Calculated properties

Pnma CaSnO3(100) on Pnma YScO3(001), fit 4 was studied in r2SCAN+rVV10 with HSE06 band edges, where its ΔEv (CaSnO3 relative to YScO3) equals -1.12 eV and its ΔEc (CaSnO3 relative to YScO3) equals -3.21 eV. cubic SrS(100) on top of hexagonal CdS(10-10) was studied in r2SCAN+rVV10 with HSE06 band edges, where its ΔEv (SrS relative to CdS) equals 0.167 eV and its ΔEc (SrS relative to CdS) equals 1.39 eV. cubic BaS(100) on top of rhombohedral Y6WO12(01-12), coincidence cell 2 was studied in r2SCAN+rVV10 with HSE06 band edges, where its ΔEv (BaS relative to Y6WO12) equals 1.42 eV and its ΔEc (BaS relative to Y6WO12) equals 0.0654 eV. Fm-3m NaI(110) on Pa-3 MgSe2(100), fit 2 was studied in r2SCAN+rVV10 with HSE06 band edges, where its ΔEv (NaI relative to MgSe2) equals -0.749 eV and its ΔEc (NaI relative to MgSe2) equals 1.05 eV. P42/mnm ZnF2(100) on P42/mnm SnO2(100), fit 2 was studied in r2SCAN+rVV10 with HSE06 band edges, where its ΔEv (ZnF2 relative to SnO2) equals -1.14 eV and its ΔEc (ZnF2 relative to SnO2) equals 2.16 eV. rhombohedral RbLaO2(10-14) on top of hexagonal GaN(11-20) was studied in r2SCAN+rVV10 with HSE06 band edges, where its ΔEv (RbLaO2 relative to GaN) equals -1.07 eV and its ΔEc (RbLaO2 relative to GaN) equals 0.474 eV. Within r2SCAN+rVV10 with HSE06 band edges, tetragonal BiOCl(001) on top of tetragonal BaMoO4(001) is found to have a ΔEv (BiOCl relative to BaMoO4) of 0.280 eV and a ΔEc (BiOCl relative to BaMoO4) of -1.88 eV. cubic Sc2O3(110) on top of bixbyite Lu2O3(110) was studied in r2SCAN+rVV10 with HSE06 band edges, where its ΔEv (Sc2O3 relative to Lu2O3) equals 0.0486 eV and its ΔEc (Sc2O3 relative to Lu2O3) equals 0.0181 eV.